| Compound | Symmetry | Theory | Result | observed |
|---|---|---|---|---|
| SnSi5C2 | P-42m | PBEsol | calculated density 3.765 g/cm³; mean nearest-neighbour (NN) spacing 2.090 angstrom; length of lattice vector a 4.409 angstrom; unit-cell edge length c 6.423 angstrom; mean bond length at the Sn site for 4-fold coordination 2.869 angstrom; mean bond length at the C site for 4-fold coordination 1.886 angstrom | - |
| K2AuAs | Cmcm | PBEsol | calculated density 5.044 g/cm³; mean nearest-neighbour (NN) spacing 2.919 angstrom; length of lattice vector a 9.915 angstrom; b lattice parameter 7.546 angstrom; unit-cell edge length c 6.162 angstrom; mean bond length at the Au site for 2-fold coordination 2.494 angstrom | - |
| HfNb3O8 | C222 | PBE | calculated density 5.974 g/cm³; mean nearest-neighbour (NN) spacing 2.042 angstrom; length of lattice vector a 5.690 angstrom; b lattice parameter 10.08 angstrom; unit-cell edge length c 5.670 angstrom; mean bond length at the Nb site for 6-fold coordination 2.055 angstrom | - |
| In4Al2P3As3 | Cm | PBE | calculated density 4.441 g/cm³; mean nearest-neighbour (NN) spacing 2.502 angstrom; length of lattice vector a 21.77 angstrom; b lattice parameter 4.183 angstrom; unit-cell edge length c 7.234 angstrom; β (conventional cell) 109.4 degrees | - |
| ordered Ba0.75Sr0.25F2 | Pm-3m | PBEsol | calculated density 4.906 g/cm³; mean nearest-neighbour (NN) spacing 2.568 angstrom; length of lattice vector a 6.042 angstrom; mean bond length at the Ba site for 8-fold coordination 2.641 angstrom; mean bond length at the Sr site for 8-fold coordination 2.544 angstrom | - |
| In3GaPSb3 | Amm2 | PBEsol | calculated density 5.471 g/cm³; mean nearest-neighbour (NN) spacing 2.654 angstrom; length of lattice vector a 4.411 angstrom; b lattice parameter 8.894 angstrom; unit-cell edge length c 12.54 angstrom; mean bond length at the Ga site for 4-fold coordination 2.631 angstrom | - |
| cubic potassium hexachlorostannate(IV) | - | PBEsol | calculated density 2.766 g/cm³; mean nearest-neighbour (NN) spacing 2.679 angstrom; length of lattice vector a 9.945 angstrom; mean bond length at the K site for 12-fold coordination 3.516 angstrom | density = 2.71 g/cm³ (cubic), a = 10 Å (cubic) |
| Hf4ZrTiN4 | Pm | PBEsol | calculated density 11.31 g/cm³; mean nearest-neighbour (NN) spacing 2.214 angstrom; length of lattice vector a 5.494 angstrom; b lattice parameter 3.176 angstrom; unit-cell edge length c 7.857 angstrom; β (conventional cell) 103.3 degrees | - |
| Li2CuAgGa4S8 | Amm2 | PBEsol | calculated density 3.779 g/cm³; mean nearest-neighbour (NN) spacing 2.321 angstrom; length of lattice vector a 7.466 angstrom; b lattice parameter 7.457 angstrom; unit-cell edge length c 11.38 angstrom; mean bond length at the Cu site for 4-fold coordination 2.303 angstrom | - |
| Mg2Cd2TeSe3 | C2 | PBEsol | calculated density 4.617 g/cm³; mean nearest-neighbour (NN) spacing 2.613 angstrom; length of lattice vector a 13.69 angstrom; b lattice parameter 6.120 angstrom; unit-cell edge length c 6.117 angstrom; β (conventional cell) 116.4 degrees | - |
| Ba2SnPbO6 | Fm-3m | PBEsol | calculated density 7.734 g/cm³; mean nearest-neighbour (NN) spacing 2.253 angstrom; length of lattice vector a 8.426 angstrom; mean bond length at the Sn site for 6-fold coordination 2.060 angstrom; mean bond length at the Pb site for 6-fold coordination 2.154 angstrom | - |
| Ca2Cd2SbAsI2 | Fmm2 | PBE | calculated density 3.700 g/cm³; mean nearest-neighbour (NN) spacing 2.804 angstrom; length of lattice vector a 9.630 angstrom; b lattice parameter 10.37 angstrom; unit-cell edge length c 13.59 angstrom; mean bond length at the As site for 4-fold coordination 2.721 angstrom | - |
| La2SeO6 | C2/c | PBEsol | calculated density 5.921 g/cm³; mean nearest-neighbour (NN) spacing 1.975 angstrom; length of lattice vector a 14.46 angstrom; b lattice parameter 4.357 angstrom; unit-cell edge length c 8.433 angstrom; β (conventional cell) 107.2 degrees | - |
| ScIn2AlN4 | Pmmm | PBE | calculated density 6.372 g/cm³; mean nearest-neighbour (NN) spacing 2.224 angstrom; length of lattice vector a 3.189 angstrom; b lattice parameter 4.587 angstrom; unit-cell edge length c 6.372 angstrom; mean bond length at the Sc site for 6-fold coordination 2.322 angstrom | - |
| SrBiSbO6 | P312 | PBEsol | calculated density 6.231 g/cm³; mean nearest-neighbour (NN) spacing 2.080 angstrom; length of lattice vector a 5.439 angstrom; unit-cell edge length c 5.351 angstrom; mean bond length at the Sb site for 6-fold coordination 2.009 angstrom; mean bond length at the Bi site for 6-fold coordination 2.115 angstrom | - |
| MoO3 | P6/mmm | r2SCAN | calculated density 4.017 g/cm³; mean nearest-neighbour (NN) spacing 1.896 angstrom; length of lattice vector a 7.375 angstrom; unit-cell edge length c 3.790 angstrom; mean bond length at the Mo site for 6-fold coordination 1.897 angstrom | MoO3 (Pnma): density = 4.7 g/cm³ (298 K) |
| niobium arsenide (NbAs) | Cc | PBE | calculated density 7.866 g/cm³; mean nearest-neighbour (NN) spacing 2.631 angstrom; mean bond length at the As site for 6-fold coordination 2.635 angstrom | NbAs (tetragonal, I41md): density = 7.93 g/cm³ |
| Zr2HfTiO8 | Immm | PBEsol | calculated density 6.171 g/cm³; mean nearest-neighbour (NN) spacing 2.012 angstrom; length of lattice vector a 6.319 angstrom; b lattice parameter 6.752 angstrom; unit-cell edge length c 6.771 angstrom; mean bond length at the Ti site for 6-fold coordination 1.985 angstrom | - |
| Ta3Nb3Fe7 | R3m | PBEsol | calculated density 11.47 g/cm³; mean nearest-neighbour (NN) spacing 2.537 angstrom; length of lattice vector a 4.801 angstrom; unit-cell edge length c 26.39 angstrom; mean bond length at the Ta site for 14-fold coordination 2.844 angstrom; mean bond length at the Nb site for 14-fold coordination 2.845 angstrom | - |
| HfZrBr8 | P2 | PBE+D3(BJ) | calculated density 4.689 g/cm³; mean nearest-neighbour (NN) spacing 2.544 angstrom; length of lattice vector a 6.521 angstrom; b lattice parameter 7.797 angstrom; unit-cell edge length c 6.675 angstrom; β (conventional cell) 108.5 degrees | - |
| CoNiIrSi6 | Imm2 | r2SCAN | calculated density 6.541 g/cm³; mean nearest-neighbour (NN) spacing 2.319 angstrom; length of lattice vector a 3.824 angstrom; b lattice parameter 5.525 angstrom; unit-cell edge length c 11.50 angstrom; mean bond length at the Ni site for 8-fold coordination 2.340 angstrom | - |
| HfZrTi2O8 | Cm | PBEsol | calculated density 5.417 g/cm³; mean nearest-neighbour (NN) spacing 1.958 angstrom; length of lattice vector a 10.81 angstrom; b lattice parameter 3.875 angstrom; unit-cell edge length c 7.742 angstrom; β (conventional cell) 111.1 degrees | - |
| TaW3 | Fm-3m | PBEsol | calculated density 18.91 g/cm³; mean nearest-neighbour (NN) spacing 2.754 angstrom; length of lattice vector a 6.360 angstrom; mean bond length at the W site for 8-fold coordination 2.754 angstrom; mean bond length at the Ta site for 8-fold coordination 2.754 angstrom | - |
| GaB3P4 | P-43m | PBE | calculated density 3.393 g/cm³; mean nearest-neighbour (NN) spacing 2.058 angstrom; length of lattice vector a 4.801 angstrom; mean bond length at the Ga site for 4-fold coordination 2.231 angstrom; mean bond length at the B site for 4-fold coordination 2.033 angstrom | - |